Computed values

According to HSE06, As on C's site in C in Fd-3m (in its lowest form at each charge) has a charge-state transition level (+/0) referenced to the VBM of 5.17 eV, a pressure coefficient of the (+1/0) transition level relative to the valence band maximum of 5 meV/GPa and a pressure derivative of the (+1/0) level depth below the conduction-band minimum of 1 meV/GPa.
At the r2SCAN+rVV10 + harmonic transition-state theory on rescaled rev-vdW-DF2 geometries and vibrations level, penetration of atomic fluorine into the silicon-terminated (111) surface of NiSi2 (2.0 F atoms/nm², from its most stable site on the surface to that up to 2.58 Å deep) (remark: not checked against measurements; a whole plane shifted sideways, so it may depend on the slab's size; a lower route may have been missed) shows a log10 k (k in s⁻¹) at 200 °C of -40.7, a log10 k (k in s⁻¹) at 300 °C of -31.5 and a log10 k (k in s⁻¹) at 400 °C of -25.0.